First-principles data

At the PBEsol level, Mg4In2N [I41/amd] shows a frequency of the lowest Γ-point optical mode (negative values denote imaginary frequencies) of 66.75 cm⁻¹.
According to PBEsol, CaLaSi$_{2}$ [Cmcm] has a frequency of the lowest Γ-point optical mode (negative values denote imaginary frequencies) of 106.0 cm⁻¹.
According to PBEsol, TiTaB$_{3}$ [Cmcm] has a frequency of the lowest Γ-point optical mode (negative values denote imaginary frequencies) of 146.6 cm⁻¹.
According to PBEsol, HfSb$_{2}$ [I4/mcm] has a frequency of the lowest Γ-point optical mode (negative values denote imaginary frequencies) of 56.88 cm⁻¹.
According to PBEsol, Ti2CuH2 [I4/mmm] has a frequency of the lowest Γ-point optical mode (negative values denote imaginary frequencies) of 163.9 cm⁻¹.
According to PET-OMAD-S (machine-learned potential), Zr$_{2}$TiN$_{2}$ [C2/m] has a frequency of the lowest Γ-point optical mode (negative values denote imaginary frequencies) of 166.3 cm⁻¹.
At the PBEsol level, Ca$_{4}$YSe$_{5}$ [I4/mmm] shows a frequency of the lowest Γ-point optical mode (negative values denote imaginary frequencies) of 49.57 cm⁻¹.
According to PBEsol, Sc$_{3}$SiTe$_{2}$ [C2/m] has a frequency of the lowest Γ-point optical mode (negative values denote imaginary frequencies) of 72.24 cm⁻¹.
At the SevenNet-l3i5 (machine-learned potential) level, Ba$_{2}$CaCu$_{2}$ZnO$_{6}$ [P4/mmm] shows a frequency of the lowest Γ-point optical mode (negative values denote imaginary frequencies) of 46.85 cm⁻¹.
At the PBEsol level, Pd$_{4}$Cu$_{3}$Sn$_{2}$ [C2/m] shows a frequency of the lowest Γ-point optical mode (negative values denote imaginary frequencies) of 61.91 cm⁻¹.
According to SevenNet-l3i5 (machine-learned potential), Ti$_{3}$TaC$_{2}$N$_{2}$ [R-3m] has a frequency of the lowest Γ-point optical mode (negative values denote imaginary frequencies) of 114.9 cm⁻¹.
At the PET-MAD-S 1.6 (machine-learned potential) level, TaRu$_{3}$Al$_{2}$ [P4/mmm] shows a frequency of the lowest Γ-point optical mode (negative values denote imaginary frequencies) of 100.4 cm⁻¹.